crystal & symmetry & case & theory & remark & result \\
\hline
AlB2-type MgB2 & P6/mmm & Ta substituting for Mg, 1 in 18 & vdW-DF3-opt1 & doubtful: it includes the strain energy of another functional's geometry & substitution energy E_sub -1.7 eV \\
MnS2O6F2 (manganese(II) fluorosulfate) & P-3 & two-dimensional structure, 2 layers & mTASK & - & highest spin magnetic moment among all atomic sites 4.731 μB \\
(100)-oriented SrAs surface & Immm & 11.4 Å film & HSE06 & - & calculated band gap Eg 0.4 eV \\
Ti3CN2 & Cmcm & - & MACE-MPA-0 (machine-learned potential) & - & G_VRH 209.2 GPa; VRH Young's modulus 504.6 GPa; ν (Hill average) 0.206; speed of sound (longitudinal, polycrystalline) 10.39 km s⁻¹; isotropic aggregate VS 6.322 km s⁻¹; Debye temperature from elastic wave velocities 974.7 K \\
Cu3NiSe4 & P-43m & - & r2SCAN & - & density of states N(E) averaged over approximately EF ± 0.4 eV 0.809 states/eV per atom; G_VRH 12.43 GPa; VRH Young's modulus 32.38 GPa; single-crystal elastic constant C11 42.62 GPa; single-crystal elastic constant C12 19.76 GPa; single-crystal elastic constant C44 13.14 GPa \\
Cu5SnAs & P4/mmm & neutral copper vacancy (V_Cu) (11-fold site), 28-atom cell & PBEsol & - & density of states N(E) averaged over approximately EF ± 0.4 eV 0.306 states/eV per atom \\
Rb8SiGeO8 & P1 & - & MS2 & doubtful: it includes the strain energy of another functional's geometry & formation energy from the elements -1.8 eV atom⁻¹ \\
ThCuAsO & P4/nmm & yttrium-on-thorium substitution (Y_Th), 1 in 8 & r2SCAN & - & substitution energy E_sub 0.4 eV \\
Ag2Cu3 & P4/mmm & (100) surface, 9.8 Å film & HSE06 & - & calculated band gap Eg 0.0 eV \\
(10-10)-oriented Sc3Rh4Zn surface & R-3m & 3.8 Å film & HISS & - & density of states N(E) averaged over approximately EF ± 0.2 eV 0.356 states/eV per atom \\
NaBGeO4 & I-4 & (100) surface, 7.2 Å film & HSEsol+SOC & - & calculated band gap Eg 4.5 eV \\
Zr5P2Se4 & C2/m & neutral Se vacancy (6-fold site), 33-atom cell & HSE12s & - & density of states N(E) averaged over approximately EF ± 0.4 eV 0.382 states/eV per atom \\